Computed values

Compound & Space group & Method & Effective DOS Nv (T = 300 K) [per cm³] & ΔE to next VB (same spin) [eV] & Energy offset to the valence-band maximum of the other spin channel [eV] \\
\hline
AlRhVHf & F4̄3m & r2SCAN & 1.1e+19 & 0.00 & 0.44 \\
Li4PdIrO6 & C2 & r2SCAN & 3.2e+20 & 0.08 & 0.22 \\